{"formula": "m-Hf0.5Zr0.5O2 (110) slab in vacuum (P21/c, 8 cation layers)", "case": "Hf/Zr/Hf/Zr plane sequence, 1 substitutional NH on O sites per side per 38 Å² cell", "xc": "r2SCAN+rVV10", "remark": "not checked against measurements", "σ_surf along the 5.27 Å cell vector (tension-positive convention) [N/m]": -3.14, "surface stress τ transverse to the 5.27 Å unit-cell edge (τ > 0 tensile) [N/m]": 1.48, "absolute in-plane shear surface stress parallel to the 5.27 Å cell edge [N/m]": 0.05}
{"formula": "freestanding ZrO2 membrane with (011) faces and 12 cation layers, derived from the polar oIII polymorph (Pca2_1)", "case": "c-axis polarization, per 38 Å² cell: 1 extra OH⁻ on the positive side, 1 extra H⁺ on the negative side", "xc": "r2SCAN+rVV10", "remark": "not checked against measurements", "σ_surf along the 5.27 Å cell vector (tension-positive convention) [N/m]": -0.03, "surface stress τ transverse to the 5.27 Å unit-cell edge (τ > 0 tensile) [N/m]": 3.82, "absolute in-plane shear surface stress parallel to the 5.27 Å cell edge [N/m]": 0.10}